Computed values

amorphous HfO$_{2}$ with 6.7 OH/nm², HfCl4 adsorbed on a full inhibitor layer of pyrrole (bound by pyrrole + OH* → C4H4N* + H2O; 3.3 per nm²), 1.19 nm² cell; r²SCAN+rVV10 (remark: not checked against measurements; one patch of a glass that a learned potential made); non-dissociative adsorption energy (negative if bound) -0.94 eV
bare TiN(100) surface, HfCl4 adsorbed on a full inhibitor layer of acetylacetone (enol) (bound by Hacac → C5H7O2* + ½ H2; 3.4 per nm²), 1.78 nm² cell; optB88-vdW//r²SCAN+rVV10 (remark: not checked against measurements); non-dissociative adsorption energy (negative if bound) -0.50 eV
amorphous Si3N4 with 4.3 NH2 and 4.3 NH per nm², HfCl4 adsorbed on a full inhibitor layer of CF3COOH (bound by CF3COOH + NH2* → C2O2F3* + NH3; 3.4 per nm²), less one molecule per cell,, 1.16 nm² cell; optB88-vdW//r²SCAN+rVV10 (remark: not checked against measurements; one patch of a glass that a learned potential made; the slab has a lower form); non-dissociative adsorption energy (negative if bound) -1.04 eV
amorphous Al$_{2}$O$_{3}$ with 7.2 OH/nm², trimethylgallium adsorbed on a full inhibitor layer of aniline (bound by aniline + OH* → C6H6N* + H2O; 4.5 per nm²), less one molecule per cell,, 1.11 nm² cell; HSE06-D3(BJ)//r²SCAN+rVV10 (remark: not checked against measurements; one patch of a glass that a learned potential made; the slab has a lower form); non-dissociative adsorption energy (negative if bound) -0.91 eV
amorphous SiO$_{2}$ with 4.1 OH/nm², trichloro(propyl)silane adsorbed, 1.45 nm² cell; ωB97M-V//r²SCAN+rVV10 (remark: not checked against measurements; one patch of a glass that a learned potential made; the slab has a lower form); non-dissociative adsorption energy (negative if bound) -0.88 eV
a-MoO$_{3}$ with 4.1 OH/nm² (Mo native oxide model), HfCl4 adsorbed on a full inhibitor layer of aniline (bound by aniline + OH* → C6H6N* + H2O; 2.7 per nm²), 1.46 nm² cell; optB88-vdW//r²SCAN+rVV10 (remark: not checked against measurements; one patch of a glass that a learned potential made); non-dissociative adsorption energy (negative if bound) -1.30 eV
amorphous TiO2 with 4.1 OH per nm², acetic acid adsorbed, 1.46 nm² cell; HSE06-D3(BJ)//r²SCAN+rVV10 (remark: not checked against measurements; one patch of a glass that a learned potential made); non-dissociative adsorption energy (negative if bound) -1.32 eV
bare Co(0001), bis(ethylcyclopentadienyl)ruthenium adsorbed on a full inhibitor layer of aniline (bound by aniline → C6H6N* + ½ H2; 2.0 per nm²), less one molecule per cell,, 1.47 nm² cell; r²SCAN+rVV10 (remark: not checked against measurements); non-dissociative adsorption energy (negative if bound) -1.24 eV